Calculated properties

Ru7Rh2Pt5 in P3m1, Fe substituting for Rh (next to 3 Pt, 6 Rh and 3 Ru), 25% Fe | DFT-PBEsol (remark: doubtful) | net spin moment of the cell 2.068 μB